Calculated properties

amorphous HfO₂ surface with an OH density of 6.7 nm⁻², reaction O-[C4H12NSi]* + Hf(NMe2)4 → O-Hf(NMe2)3* + [C4H12NSi]NMe2 (Hf(NMe2)4 = tetrakis(dimethylamido)hafnium) at a full inhibitor layer of bis(dimethylamino)dimethylsilane (bound by SiMe2(NMe2)2 + H* → SiC4H12N* + C2H7N; 1.7 per nm²), in-plane cell area 1.19 nm² by r²SCAN+rVV10 (remark: an unconfirmed saddle; one patch of a glass that a learned potential made; other bonds change too) → reacting Si-N distance at the transition state 2.74 Å, reacting Hf-O distance at the transition state 2.34 Å, reacting Si-O distance at the transition state 1.66 Å, reacting Hf-N distance at the transition state 2.15 Å